Simulation summary

Ac₂TiN₃H in No. 71 by DFT-r2SCAN → mean Bader effective charge Q_B of Ac 1.99 e, mean Bader effective charge Q_B of Ti 1.96 e, mean Bader effective charge Q_B of N -1.77 e, mean Bader effective charge Q_B of H -0.64 e
Ca₂Au₃Al₄Ge in No. 115 by DFT-r2SCAN → reflectivity for light of wavelength 450 nm 53 %, reflectivity for light of wavelength 550 nm 55 %, reflectivity for light of wavelength 633 nm 62 %, reflectivity for light of wavelength 650 nm 63 %
Zn4B6O13 in I-43m by DFT-r2SCAN → magnitude of e²qQ/h at the B site 0.146 MHz, frequency of the uppermost B NQR line 0.073 MHz
BaZnCrF7 in P21/c by r2SCAN+U → EFG tensor eigenvalue V_zz for Ba 4.82 ×10²¹ V/m², (V_xx − V_yy)/V_zz at the Ba site 0.97, magnitude of e²qQ/h at the Ba site 27.5 MHz, frequency of the uppermost Ba NQR line 15.7 MHz, EFG tensor eigenvalue V_zz for Zn -4.53 ×10²¹ V/m², (V_xx − V_yy)/V_zz at the Zn site 0.17
Ni₅RuRh₄ in No. 12 by DFT-r2SCAN → mean Bader effective charge Q_B of Ni 0.15 e, mean Bader effective charge Q_B of Ru 0.12 e, mean Bader effective charge Q_B of Rh -0.22 e
Ta2MnFe3 in P63/mmc by DFT-r2SCAN → density of states at the Fermi level 0.76 per eV per atom
ZrNiSi in No. 62 by DFT-r2SCAN → EFG tensor eigenvalue V_zz for Zr -4.39 ×10²¹ V/m², (V_xx − V_yy)/V_zz at the Zr site 0.01, magnitude of e²qQ/h at the Zr site 18.7 MHz, frequency of the uppermost Zr NQR line 5.60 MHz, EFG tensor eigenvalue V_zz for Ni 2.04 ×10²¹ V/m², (V_xx − V_yy)/V_zz at the Ni site 0.95
RbTlAu₂I₄ in No. 23 by r2SCAN+rVV10 → calculated smallest same-k valence-to-conduction gap with SOC 2.25 eV
LaBiSe3 in P21/m by r2SCAN+rVV10 → second-order elastic constant C46 -0.6 GPa
(N2H5)(BF4) in C2/c by r2SCAN with spin–orbit coupling → magnitude of the valence-band spin splitting 0.00 meV, valence-band spin-splitting strength α_v 0.00 eV Å, spin splitting of the conduction band 0.00 meV, CB spin-splitting coefficient α 0.00 eV Å
ordered Mg₀.₇₅Cd₀.₂₅Te in No. 115 by r2SCAN+rVV10 → hydrostatic pressure coefficient of the energy gap 101 meV/GPa, calculated volumetric deformation potential of the energy gap -4.01 eV, calculated volume deformation potential of the minimum direct band gap -4.01 eV, inverse volume compressibility 39.6 GPa
La₆SnP₂Te₃ in No. 12 by r2SCAN+rVV10 → real part of the dielectric function at 633 nm 6.0, imaginary part of the relative permittivity at 633 nm 4.6